1. CoB (cobalt monoboride) [Pnma, orthorhombic], ε_[100] = +2%, uniaxial: DFT-LDA (remark: doubtful) density of states within about 0.2 eV of the Fermi level 0.227 states/eV per atom
2. ZrTi3Si3Ge [Pm], -1.6% biaxial strain in the (001) plane: DFT (PBEsol) density of states within about 0.2 eV of the Fermi level 0.301 states/eV per atom, energy relative to the unstrained cell 7.084 meV/atom, mean in-plane stress, positive in tension -4.505 GPa
3. InBN₂ [P6̄m2, hexagonal]: rev-vdW-DF2 density of states within about 0.2 eV of the Fermi level 0.116 states/eV per atom
4. GdRu₂ [Fd3̄m, cubic], +1.2% (001) biaxial strain: WC density of states within about 0.2 eV of the Fermi level 1.041 states/eV per atom, spin polarisation near the Fermi level 20.99 %, largest spin moment on one atom 6.974 μB
5. Ga2SeTe2, sheet: DFT (r2SCAN) density of states within about 0.2 eV of the Fermi level 0.359 states/eV per atom
6. TiOsP [P6̄2m, hexagonal], -1% (101̄0) biaxial strain: vdW-DF2 (remark: doubtful: the average over energy may be far from the value at the Fermi level itself, and can even change the other way) density of states within about 0.2 eV of the Fermi level 0.769 states/eV per atom
7. RuNi [R3̄m, rhombohedral]: DFT-LDA density of states within about 0.2 eV of the Fermi level 1.252 states/eV per atom, mean Fermi velocity 3.882 10⁵ m/s
8. BaCaV2O6 [P-6m2], on the lattice of BaCaMn2O6: DFT (PBE) density of states within about 0.2 eV of the Fermi level 0.484 states/eV per atom, spin polarisation near the Fermi level 78.42 %, largest spin moment on one atom 0.512 μB
9. full-Heusler Rh₂MnSi: DFT (PBE) density of states within about 0.2 eV of the Fermi level 0.502 states/eV per atom, mean Fermi velocity 3.839 10⁵ m/s, spin polarisation near the Fermi level 11.41 %, largest spin moment on one atom 3.562 μB
10. HfMoSeTe3 [P3m1], on the lattice of TiMoSeTe3: rSCAN density of states within about 0.2 eV of the Fermi level 0.308 states/eV per atom
11. BiSe (bismuth monoselenide) [P2₁/c, monoclinic]: DFT (PBEsol) density of states within about 0.2 eV of the Fermi level 0.345 states/eV per atom
12. PtCu [Amm2, orthorhombic]: DFT (PBEsol) density of states within about 0.2 eV of the Fermi level 0.816 states/eV per atom, mean Fermi velocity 4.539 10⁵ m/s
13. Ga₂InAsSb₂ [P3m1, trigonal]: DFT (PBEsol) density of states within about 0.2 eV of the Fermi level 0.075 states/eV per atom
14. AgAu4Sb [P-6m2]: WC density of states within about 0.2 eV of the Fermi level 0.308 states/eV per atom
15. MnCoP [P6̄2m, hexagonal], +2.4% (0001) biaxial strain: DFT (PBE) density of states within about 0.2 eV of the Fermi level 0.534 states/eV per atom, spin polarisation near the Fermi level -60.58 %, largest spin moment on one atom 2.768 μB, energy relative to the unstrained cell 13.67 meV/atom, mean in-plane stress, positive in tension 7.685 GPa
16. CdSnS₃ [R3m, rhombohedral], uniaxial [11̄00] strain of +3%, laterally clamped: DFT-LDA density of states within about 0.2 eV of the Fermi level 0.229 states/eV per atom, energy relative to the unstrained cell 5.279 meV/atom, uniaxial stress, positive in tension 2.770 GPa
17. Zr₂SiO₃ [P6̄m2, hexagonal]: DFT (PBE) density of states within about 0.2 eV of the Fermi level 0.581 states/eV per atom
18. AgInTe₂ (silver indium telluride) [R3m, rhombohedral], +0.8% (112̄0) biaxial strain: vdW-DF-cx density of states within about 0.2 eV of the Fermi level 0.190 states/eV per atom, mean Fermi velocity 3.449 10⁵ m/s, energy relative to the unstrained cell 0.679 meV/atom, mean in-plane stress, positive in tension 0.377 GPa
19. IrNiSi₄ [R3̄m, rhombohedral], at 2.5 gigapascals: DFT (PBE) density of states within about 0.2 eV of the Fermi level 0.212 states/eV per atom
20. Nb₂CN [P3m1, trigonal], ε_[11̄00] = -2%, uniaxial: DFT (PBE) density of states within about 0.2 eV of the Fermi level 0.668 states/eV per atom, energy relative to the unstrained cell 1.101 meV/atom, uniaxial stress, positive in tension -1.825 GPa
21. Tl₂MnCoBr₆ [P3̄m1, trigonal], +0.75% (0001) biaxial strain: DFT (PBEsol) density of states within about 0.2 eV of the Fermi level 0.741 states/eV per atom, spin polarisation near the Fermi level -67.47 %, largest spin moment on one atom 4.316 μB
22. BAlN₂ [P4/mmm, tetragonal]: DFT (PBE) (remark: doubtful) density of states within about 0.2 eV of the Fermi level 0.064 states/eV per atom
23. TaMo [R-3m], +4.5% biaxial strain in the (0001) plane: rev-vdW-DF2 density of states within about 0.2 eV of the Fermi level 0.844 states/eV per atom, energy relative to the unstrained cell 67.43 meV/atom, mean in-plane stress, positive in tension 14.42 GPa
24. La₂Ti₂O₅Te [P4/mmm, tetragonal]: DFT (PBEsol) density of states within about 0.2 eV of the Fermi level 0.423 states/eV per atom